When monoclinic WVGeSi₃ [Cm] is calculated with r²SCAN, the electron-phonon coupling constant λ is 0.213 and the electrons' mean free path at 300 K is 10.88 nm.